Calculated properties

SnGeSSe in Pm, monoclinic
functional: rev-vdW-DF2
calculated direct gap E_g,dir: 0.836 eV

MgGeSn4O6 in P4mm, tetragonal, under an applied pressure of 6 GPa
functional: rev-vdW-DF2
volume strain ε_V: -12.90 %